{"formula": "the reaction cyclo[C(CHC)CHCHCHCH]* → cyclo[C(CHC)CCHCHCH]* + H* on Ru(0001)", "xc": "harmonic transition-state theory on optB88-vdW//rev-vdW-DF2", "remark": "the same calculation in rev-vdW-DF2 missed its lab check on barriers", "log10 of the forward rate constant in s⁻¹ (200 °C)": 0.8, "log10 of the forward rate constant in s⁻¹ (300 °C)": 3.0, "log10 of the forward rate constant in s⁻¹ (400 °C)": 4.5, "log10 of the backward rate constant in s⁻¹ (300 °C, per site at unit coverages)": 7.9}
{"formula": "fragmentation of adsorbed CHOH into CH and OH adspecies on Al-terminated Al₃Ti(110)", "xc": "harmonic transition-state theory on optB88-vdW//rev-vdW-DF2", "remark": "the same calculation in rev-vdW-DF2 missed its lab check on barriers", "log10 of the forward rate constant in s⁻¹ (200 °C)": 13.0, "log10 of the forward rate constant in s⁻¹ (300 °C)": 13.0, "log10 of the forward rate constant in s⁻¹ (400 °C)": 13.0, "log10 of the backward rate constant in s⁻¹ (300 °C, per site at unit coverages)": -4.1}
{"formula": "MoF₆(ads) → MoF₅(ads) + F(ads) on Mo(110) at a NH precoverage of 10.7 nm⁻²", "case": "simulation cell of 1.12 nm² in the surface plane", "xc": "harmonic transition-state theory on optB88-vdW//rev-vdW-DF2", "remark": "the same calculation in rev-vdW-DF2 missed its lab check on clean surfaces' barriers; DFT didn't follow the whole path; may be too fast, as any rise to the separated fragments isn't counted", "log10 of the forward rate constant in s⁻¹ (200 °C)": 1.6, "log10 of the forward rate constant in s⁻¹ (300 °C)": 3.2, "log10 of the forward rate constant in s⁻¹ (400 °C)": 4.3}
{"formula": "HCN* dissociation to CN* + H* on the TiN(100) surface exposing both N and Ti", "xc": "harmonic transition-state theory on r2SCAN+rVV10//rev-vdW-DF2", "remark": "the same calculation in rev-vdW-DF2 missed its lab check on barriers", "log10 of the forward rate constant in s⁻¹ (200 °C)": 6.0, "log10 of the forward rate constant in s⁻¹ (300 °C)": 7.5, "log10 of the forward rate constant in s⁻¹ (400 °C)": 8.5, "log10 of the backward rate constant in s⁻¹ (300 °C, per site at unit coverages)": 4.7, "log10 of the reaction probability per collision from the gas (300 °C)": -1.5}
{"formula": "reaction Al(N(CH3)2)2(Cp)* → Al(N(CH3)2)2* + (Cp)* on Al-terminated θ-CuAl2(001)", "xc": "harmonic transition-state theory on optB88-vdW//rev-vdW-DF2", "remark": "the same calculation in rev-vdW-DF2 missed its lab check on barriers", "log10 of the forward rate constant in s⁻¹ (200 °C)": 5.9, "log10 of the forward rate constant in s⁻¹ (300 °C)": 7.1, "log10 of the forward rate constant in s⁻¹ (400 °C)": 7.9, "log10 of the backward rate constant in s⁻¹ (300 °C, per site at unit coverages)": 5.0, "log10 of the reaction probability per collision from the gas (300 °C)": 0.0}
{"formula": "surface reaction Ir(acac)2(ads) → Ir(acac)(ads) + acac(ads) on Ir(211)", "case": "acac: acetylacetonate", "xc": "harmonic transition-state theory on r2SCAN+rVV10//rev-vdW-DF2", "remark": "the same calculation in rev-vdW-DF2 missed its lab check on barriers; the saddle is mainly another motion than the bond's breaking", "log10 of the forward rate constant in s⁻¹ (200 °C)": 6.7, "log10 of the forward rate constant in s⁻¹ (300 °C)": 7.8, "log10 of the forward rate constant in s⁻¹ (400 °C)": 8.6, "log10 of the backward rate constant in s⁻¹ (300 °C, per site at unit coverages)": 3.7}
{"formula": "hydrogen transfer from adsorbed C₂H₅ to the N-terminated ε-TaN(101̄1) surface to form adsorbed C₂H₄", "xc": "harmonic transition-state theory on RPBE//rev-vdW-DF2", "log10 of the forward rate constant in s⁻¹ (200 °C)": 10.8, "log10 of the forward rate constant in s⁻¹ (300 °C)": 11.2, "log10 of the forward rate constant in s⁻¹ (400 °C)": 11.5, "log10 of the backward rate constant in s⁻¹ (300 °C, per site at unit coverages)": 4.0}
{"formula": "reaction Rh(cod)(Cp)* + O* → Rh(Cp)* + cyclo[CH(O)CH2CH2CHCHCH2CH2CH]* on Rh(111)", "case": "cod: 1,5-cyclooctadiene", "xc": "harmonic transition-state theory on RPBE//rev-vdW-DF2", "remark": "the path may rise further; only an estimate, as no saddle converged", "log10 of the forward rate constant in s⁻¹ (200 °C, per site at unit coverages)": -5.4, "log10 of the forward rate constant in s⁻¹ (300 °C, per site at unit coverages)": -2.3, "log10 of the forward rate constant in s⁻¹ (400 °C, per site at unit coverages)": -0.2, "log10 of the backward rate constant in s⁻¹ (300 °C, per site at unit coverages)": -1.4}
{"formula": "reaction NH2* + NH* → NH3* + N* on Hf/N-terminated HfN(100)", "xc": "harmonic transition-state theory on rev-vdW-DF2", "remark": "this method missed its lab check on barriers; the program warned about an electronic state", "log10 of the forward rate constant in s⁻¹ (200 °C, per site at unit coverages)": -1.7, "log10 of the forward rate constant in s⁻¹ (300 °C, per site at unit coverages)": 1.1, "log10 of the forward rate constant in s⁻¹ (400 °C, per site at unit coverages)": 3.0}
{"formula": "the reaction cyclo[CH(SiI)CHCHCHCH]* → cyclo[CH(Si)CHCHCHCH]* + I* on Si-terminated TiSi(210) (axes b < c < a)", "xc": "harmonic transition-state theory on r2SCAN+rVV10//rev-vdW-DF2", "remark": "the same calculation in rev-vdW-DF2 missed its lab check on barriers", "log10 of the forward rate constant in s⁻¹ (200 °C)": 3.1, "log10 of the forward rate constant in s⁻¹ (300 °C)": 4.6, "log10 of the forward rate constant in s⁻¹ (400 °C)": 5.7, "log10 of the backward rate constant in s⁻¹ (300 °C, per site at unit coverages)": 6.5}
{"formula": "dissociation of adsorbed MoON into adsorbed MoN and O on Mo/N-terminated β-Mo₂N(001)", "xc": "harmonic transition-state theory on r2SCAN+rVV10//rev-vdW-DF2", "remark": "the same calculation in rev-vdW-DF2 missed its lab check on barriers", "log10 of the forward rate constant in s⁻¹ (200 °C)": 0.2, "log10 of the forward rate constant in s⁻¹ (300 °C)": 2.4, "log10 of the forward rate constant in s⁻¹ (400 °C)": 4.0, "log10 of the backward rate constant in s⁻¹ (300 °C, per site at unit coverages)": 10.2}
{"formula": "cyclo[C(CHC)CHCHCHCH]_ad → CHCHCHCHCCHC_ad on the (111) surface of Ni", "xc": "harmonic transition-state theory on RPBE//rev-vdW-DF2", "log10 of the forward rate constant in s⁻¹ (200 °C)": 3.5, "log10 of the forward rate constant in s⁻¹ (300 °C)": 5.2, "log10 of the forward rate constant in s⁻¹ (400 °C)": 6.4, "log10 of the backward rate constant in s⁻¹ (300 °C)": 11.0}
{"formula": "H-transfer step from adsorbed CH₃CHCH₂ to the Co(0001) surface, CH₃CHCH₂* → CH₃CCH₂* + H*", "xc": "harmonic transition-state theory on rev-vdW-DF2", "remark": "this method missed its lab check on barriers", "log10 of the forward rate constant in s⁻¹ (200 °C)": 8.9, "log10 of the forward rate constant in s⁻¹ (300 °C)": 9.6, "log10 of the forward rate constant in s⁻¹ (400 °C)": 10.2, "log10 of the backward rate constant in s⁻¹ (300 °C, per site at unit coverages)": 9.2, "log10 of the reaction probability per collision from the gas (300 °C)": 0.0}
{"formula": "CH₃N(C)CHCH₂N(CH₂)CH₂* fragmentation step giving CH₃N(C)CHCH₂* + CH₂NCH₂* on a CoAl(110) slab with an Al/Co mixed termination", "xc": "harmonic transition-state theory on r2SCAN+rVV10//rev-vdW-DF2", "remark": "the same calculation in rev-vdW-DF2 missed its lab check on barriers; the slab's lower magnetic state isn't used", "log10 of the forward rate constant in s⁻¹ (200 °C)": 2.3, "log10 of the forward rate constant in s⁻¹ (300 °C)": 4.3, "log10 of the forward rate constant in s⁻¹ (400 °C)": 5.7, "log10 of the backward rate constant in s⁻¹ (300 °C, per site at unit coverages)": -2.1}
{"formula": "CHNH* dissociation to CH* + NH* on Si-terminated MoSi₂(112) (tetragonal phase)", "xc": "harmonic transition-state theory on RPBE//rev-vdW-DF2", "log10 of the forward rate constant in s⁻¹ (200 °C)": 4.9, "log10 of the forward rate constant in s⁻¹ (300 °C)": 6.3, "log10 of the forward rate constant in s⁻¹ (400 °C)": 7.3}
{"formula": "AlH(CH₃)₂* dissociation to Al(CH₃)₂* + H* on the RhAl(110) surface exposing both Al and Rh", "xc": "harmonic transition-state theory on optB88-vdW//rev-vdW-DF2", "remark": "the same calculation in rev-vdW-DF2 missed its lab check on barriers; a bond is so stretched that an adsorbate may be little more than its pieces", "log10 of the forward rate constant in s⁻¹ (200 °C)": 11.2, "log10 of the forward rate constant in s⁻¹ (300 °C)": 11.4, "log10 of the forward rate constant in s⁻¹ (400 °C)": 11.7}
{"formula": "dissociation of adsorbed SiClF into SiCl* and F* on Si-terminated C54 TiSi₂(111)", "xc": "harmonic transition-state theory on rev-vdW-DF2", "remark": "this method missed its lab check on barriers", "log10 of the forward rate constant in s⁻¹ (200 °C)": 3.8, "log10 of the forward rate constant in s⁻¹ (300 °C)": 5.3, "log10 of the forward rate constant in s⁻¹ (400 °C)": 6.4, "log10 of the backward rate constant in s⁻¹ (300 °C, per site at unit coverages)": 8.1}
{"formula": "dissociation of star-shaped C4* into CCC* and C* on Al-terminated Al₃Ta(110)", "case": "star-C4: three bare carbon atoms around a fourth", "xc": "harmonic transition-state theory on r2SCAN+rVV10//rev-vdW-DF2", "remark": "the same calculation in rev-vdW-DF2 missed its lab check on barriers", "log10 of the forward rate constant in s⁻¹ (200 °C)": 1.1, "log10 of the forward rate constant in s⁻¹ (300 °C)": 3.2, "log10 of the forward rate constant in s⁻¹ (400 °C)": 4.7, "log10 of the backward rate constant in s⁻¹ (300 °C, per site at unit coverages)": -1.7}
{"formula": "reaction Ni(tmeda)Cl2* + SiCl3* → Ni(tmeda)Cl* + SiCl4* on Si-terminated NiSi2(111)", "case": "tmeda: tetramethylethylenediamine", "xc": "harmonic transition-state theory on rev-vdW-DF2", "remark": "this method missed its lab check on barriers; close to its periodic image, so may depend on the cell's size; the path may rise further; only an estimate, as no saddle converged", "log10 of the forward rate constant in s⁻¹ (200 °C, per site at unit coverages)": 6.7, "log10 of the forward rate constant in s⁻¹ (300 °C, per site at unit coverages)": 7.6, "log10 of the forward rate constant in s⁻¹ (400 °C, per site at unit coverages)": 8.3, "log10 of the backward rate constant in s⁻¹ (300 °C, per site at unit coverages)": 1.7}
{"formula": "COOH* dissociation to CO* + OH* on Si-terminated WSi₂(112) (tetragonal phase)", "xc": "harmonic transition-state theory on optB88-vdW//rev-vdW-DF2", "remark": "the same calculation in rev-vdW-DF2 missed its lab check on barriers", "log10 of the forward rate constant in s⁻¹ (200 °C)": 6.5, "log10 of the forward rate constant in s⁻¹ (300 °C)": 7.9, "log10 of the forward rate constant in s⁻¹ (400 °C)": 8.9, "log10 of the backward rate constant in s⁻¹ (300 °C, per site at unit coverages)": -1.4}
{"formula": "dissociation of adsorbed CHOH into adsorbed COH and H on Ni/Si-terminated NiSi(010) (b < a < c setting)", "xc": "harmonic transition-state theory on rev-vdW-DF2", "remark": "this method missed its lab check on barriers", "log10 of the forward rate constant in s⁻¹ (200 °C)": 4.7, "log10 of the forward rate constant in s⁻¹ (300 °C)": 6.3, "log10 of the forward rate constant in s⁻¹ (400 °C)": 7.5, "log10 of the backward rate constant in s⁻¹ (300 °C, per site at unit coverages)": 7.5}
{"formula": "H-transfer step from adsorbed CH₃C to the Cu(111) surface, CH₃C* → CH₂C* + H*", "xc": "harmonic transition-state theory on optB88-vdW//rev-vdW-DF2", "remark": "the same calculation in rev-vdW-DF2 missed its lab check on barriers", "log10 of the forward rate constant in s⁻¹ (200 °C)": 0.7, "log10 of the forward rate constant in s⁻¹ (300 °C)": 2.8, "log10 of the forward rate constant in s⁻¹ (400 °C)": 4.2, "log10 of the backward rate constant in s⁻¹ (300 °C, per site at unit coverages)": 4.6}
{"formula": "*SiI₃N(C(CH₃)(NCH₃))(CH₃) → *SiI₂N(C(CH₃)(NCH₃))(CH₃) + *I on RuSi(110) (CsCl type, Ru/Si-term.)", "xc": "harmonic transition-state theory on r2SCAN+rVV10//rev-vdW-DF2", "remark": "the same calculation in rev-vdW-DF2 missed its lab check on barriers; a lower, chelated state may have been missed", "log10 of the forward rate constant in s⁻¹ (200 °C)": 10.0, "log10 of the forward rate constant in s⁻¹ (300 °C)": 10.5, "log10 of the forward rate constant in s⁻¹ (400 °C)": 10.8}
{"formula": "reaction CHCHCHCHC* + O* → CHCCHCHC* + OH* on the W(110) surface", "xc": "harmonic transition-state theory on optB88-vdW//rev-vdW-DF2", "remark": "the same calculation in rev-vdW-DF2 missed its lab check on barriers", "log10 of the forward rate constant in s⁻¹ (200 °C, per site at unit coverages)": -2.7, "log10 of the forward rate constant in s⁻¹ (300 °C, per site at unit coverages)": 0.1, "log10 of the forward rate constant in s⁻¹ (400 °C, per site at unit coverages)": 2.0, "log10 of the backward rate constant in s⁻¹ (300 °C, per site at unit coverages)": 4.3}